DFT results

ordered In$_{0.5}$Ga$_{0.25}$Al$_{0.25}$N (space group P3m1, No. 156) (biaxially strained by +0.8% in the (0001) plane) was studied in DFT-PBEsol, where its unit cell dimension a equals 3.358 Å, its unit-cell edge length c equals 21.78 Å, its mass density equals 5.968 g/cm3, its average distance from each atom to its closest neighbor equals 1.986 Å, its shortest Ga nearest-neighbour distance equals 1.925 Å and its longest Ga–X distance (X = first-shell neighbor) equals 2.027 Å.
AlInO$_3$ (space group R3c, No. 161) (lattice parameters set to ScInO$_3$ values) was studied in DFT-PBEsol, where its ε(0) equals 23.
Within PET-OMAD-S (machine-learned potential), HfWO$_5$ (space group Pm, No. 6) (uniaxial strain ε = +1.5% along [100]) is found to have a strain energy of 1.572 meV per atom and a longitudinal stress in uniaxial tension (+) or compression (−) of 2.314 GPa.
Hf$_4$ZnPbC$_2$ (space group P$\bar{6}$m2, No. 187) was studied in DFT-PBEsol (remark: doubtful: it includes the strain energy of another functional's geometry), where its formation energy from the elements equals -0.6 eV per atom.
Within PW91, ordered Zr$_{0.25}$Ti$_{0.75}$O$_2$ (space group C222, No. 21) (biaxially strained by +0.8% in the (010) plane) is found to have a calculated E$_g$ (direct) of 2.144 eV.
Within DFT-PBE, TiSi (space group Cmmm, No. 65) (biaxially strained by +1.5% in the (001) plane) (remark: without LO-TO splitting) is found to have a highest optical phonon frequency at Γ of 348 1/cm.
Pb$_2$FeN$_2$ (space group I4/mmm, No. 139) was studied in rev-vdW-DF2, where its magnetic moment per atom equals 0.7 μ_B/atom.
Within DFT (LDA), ordered In$_{0.5}$Ga$_{2.5}$AsN$_4$ (space group P$\bar{4}$2m, No. 111) is found to have a density of states N(E) averaged over approximately E$_F$ ± 0.4 eV of 0.148 states/eV per atom.